Simulation summary

| compound | symmetry | case | method | density of electronic states g(E) within roughly 0.2 eV on either side of the Fermi level [states/eV per atom] |
|---|---|---|---|---|
| Ta6WMo5 | Immm | (001)-oriented surface, t_film = 20.3 Å | HSE06 | 0.602 |
| Y8FeGa2 | C2/m | (100) surface, 8.5 Å film | r2SCAN | 0.616 |
| Zr3N2 | Immm | - | r2SCAN | 0.399 |
| La3Cu | Pnma | (100)-oriented surface, t_film = 7.0 Å | HSE06 | 1.057 |